cubic BaSrZrSnO6 in #216, under biaxial strain of -1.2% in the (001) plane; HSE06@PBE; calculated bandgap energy: 6.31 eV
MgZn5O6 in R3; rigid-ion Morse (force field) (remark: without LO-TO splitting); highest optical phonon frequency at Γ: 652 1/cm
tetragonal HfTaC2 (hafnium tantalum carbide) in #115; GGA-PBEsol; volume: 14.6 Å^3/atom
β-ZnP2O6, +2% [100] uniaxial strain; GGA-PBEsol; calculated lowest direct bandgap: 4.803 eV
monoclinic ordered ZnTe0.75S0.25 in #8, +1% [010] uniaxial strain; GGA-PBEsol; electron effective mass m*: 0.12 m0
trigonal intermetallic MnFe2Ni9 in #164; GGA-PBEsol; volume: 10.7 Å^3/atom
orthorhombic Li3PSeS3 in #40; MACE-MPA-0+D3(BJ) (machine-learned potential); bulk modulus: 34 GPa
orthorhombic HgZn4Se4Te in #44, under biaxial strain of -2.4% in the (001) plane; PBEsol+D3; electron effective mass m*: 0.07 m0
orthorhombic RbAlO2 (rubidium aluminum oxide) in #33; GGA-PBE; electron effective mass m*: 0.39 m0
tetragonal SnZnO2 (tin zinc oxide) in #99; DFT-LDA; hole conductivity effective mass (directional harmonic mean): 0.987 m0
Ge2Ga2Te5 in P-3m1, +2.4% biaxial strain in the (0001) plane; r2SCAN+rVV10; half-trace of the in-plane stress tensor (compression negative): 2.075 GPa
monoclinic CrMn3O8 (chromium manganese oxide) in #12; MACE-MPA-0 (machine-learned potential); bulk modulus: 182 GPa